{"formula": "Au4 Ni2 Ta1 V1", "sg": "C222, #21", "xc": "HSEsol", "magnetization M [Bohr magnetons per atom]": 0.46}
{"formula": "L12 VPd₃", "case": "+1% biaxial strain in the (001) plane, other dimensions held", "xc": "r2SCAN-L", "magnetization M [Bohr magnetons per atom]": 0.35}
{"formula": "Co1 Fe1 Ni10 Pd4", "sg": "C2/m, #12", "case": "+1% uniaxial strain along [010]", "xc": "DFT (r2SCAN)", "magnetization M [Bohr magnetons per atom]": 0.83}
{"formula": "S4 Se2 Ti1 V2", "sg": "P3m1, #156", "case": "on the lattice of V2CrS4Se2", "xc": "DFT-LDA", "magnetization M [Bohr magnetons per atom]": 0.14}